Simulation summary

## GaBaGeH in P3m1, neutral Ga vacancy (V_{Ga}), 36-site supercell
HSE06 hybrid DFT results
computed widest DOS gap near the Fermi level EF: 0.321 eV
computed energy separation between the highest filled and lowest empty states: 0.000 eV

## SnPb7S8 in I4/mmm, Sb atom occupying a Pb lattice site (Sb_{Pb}) (site 1 of 2), substituted fraction x = 1/14
DFT (PBEsol) results
computed energy separation between the highest filled and lowest empty states: 0.000 eV

## ordered In0.4Ga0.2Al0.4As in Imm2
PET-OMAD-S (machine-learned potential) results
formation enthalpy: -0.30 eV per atom

## ZnNi4 in I4/m
DFT (PBEsol) results
total magnetic moment per atom: 0.25 Bohr magnetons per atom

## AuIn2 in Fm-3m, Ir substituting for In, 1 in 16
DFT-LDA results
remark: doubtful
DOS near EF (about ±0.4 eV): 0.407 states/eV per atom

## HFeO2 in P1, neutral interstitial O (O_{i}), 32-site supercell
rVV10 results
computed widest DOS gap near the Fermi level EF: 0.308 eV
computed energy separation between the highest filled and lowest empty states: 0.308 eV

## inverse Heusler GaCoMn2, Al atom occupying a Co lattice site (Al_{Co}), substituted fraction x = 1/8
r2SCAN meta-GGA results
remark: doubtful
energy of substitution: 0.58 eV

## (100)-oriented Ru2CeP2 surface in I4/mmm, 8.0 Å thin film
SevenNet-l3i5 (machine-learned potential) results
γ_surf: 1.46 J/m²

## CaCs2ClI3 in Immm
mBEEF results
computed band gap Eg: 5.07 eV

## ordered Ta0.5Nb0.5W0.5Mo0.5 in F-43m
rMS-RPBEl results
remark: doubtful: it includes the strain energy of another functional's geometry
formation enthalpy: -0.12 eV per atom

## (11-20)-oriented In2CuNiPd surface in P3m1, 6.4 Å thin film
DFT (PBEsol) results
γ_surf: 1.17 J/m²

## CoIn in P6/mmm, (10-11) surface, 10.4 Å film
r2SCAN meta-GGA results
DOS near EF (about ±0.2 eV): 0.414 states/eV per atom
degree of spin polarisation around EF: -7.90 %
largest atomic spin magnetic moment: 1.744 μB

## V2SrO5 in Pmmn, Cr atom occupying a vanadium lattice site (Cr_{V}), substituted fraction x = 1/8
r2SCAN meta-GGA results
net spin magnetic moment per cell: 1 μB
largest atomic spin magnetic moment: 1.661 μB

## Mn5VNb4 in P4/mmm
MACE-MPA-0 (machine-learned potential) results
average volume per atom: 14.0 Å3/atom

## ordered FeCu2Al2.5In1.5 in C2
r2SCAN meta-GGA results
total magnetic moment per atom: 0.25 Bohr magnetons per atom

## RhTeBr in P21/m, 2D slab, 2-layer
HSE06+D3 results
ionization energy: 6.37 eV

## NiSr2H4 in I4/mmm
HSE06 hybrid DFT results
computed band gap Eg: 0.56 eV

## GaCu2Ni3 in P-3m1
DFT (PBEsol) results
average volume per atom: 11.1 Å3/atom

## GaV2C in R-3m
PET-MAD-S 1.6 (machine-learned potential) results
formation enthalpy: -0.57 eV per atom

## Co3SrB2 in P6/mmm, neutral Sr vacancy (V_{Sr}), 36-site supercell
SG4 results
DOS near EF (about ±0.4 eV): 0.650 states/eV per atom

## ZnInGaSe3Te in P1, neutral Te-on-Se antisite (site 3 of 3), 35-atom cell, from the pure elements
PET-OMAD-S (machine-learned potential) results
defect formation energy: 0.53 eV

## Cu5Ta, thin (101)-oriented layer, film thickness ca. 10 Å, Miller indices {301} in the underlying tetragonal lattice, Pt substitution at the outermost Cu positions
HSE06 hybrid DFT results
electron work function: 4.96 eV

## AlSn4 in Ccce, (001) surface, 9.9 Å film
EV93 results
computed band gap Eg: 0.00 eV

## Mg2Ga2Al3 in C2/m
mBEEF results
DOS near EF (about ±0.2 eV): 0.282 states/eV per atom

## (110)-oriented Pt4RhTa5 surface in P4/mmm, 7.9 Å thin film
AM05 results
DOS near EF (about ±0.2 eV): 1.138 states/eV per atom

## InTlCo3O8 in Cm
HSE12 results
total magnetic moment per atom: 0.08 Bohr magnetons per atom

## Fe2Co2Pd in I4/mmm
DFT (PBEsol) results
total magnetic moment per atom: 1.78 Bohr magnetons per atom

## (101)-oriented CaSr5 surface in P4/mmm, 13.2 Å thin film
DFT (PBEsol) results
γ_surf: 0.44 J/m²

## Pt8Sn in I4/mmm, (001) surface, 7.9 Å film
r2SCAN+SOC results
electron work function: 5.37 eV

## (110)-oriented PtCaP surface in Pmc21, 7.7 Å thin film
r2SCAN+D3(BJ) results
CBM depth below vacuum: 3.28 eV

## Na5WNO4 in Cmc21, Si substituting for N, 1 in 4
r2SCAN+D3(BJ) results
net spin magnetic moment per cell: 1 μB
largest atomic spin magnetic moment: 0.281 μB

## AuKTe2 in P4/mbm
PET-OMAD-S (machine-learned potential) results
c44: 5.99 GPa
Voigt-Reuss-Hill Poisson ratio ν_VRH: 0.310
polycrystalline P-wave velocity: 2.270 km/s
transverse elastic wave velocity in the polycrystal: 1.190 km/s
θD from elastic constants: 124.8 K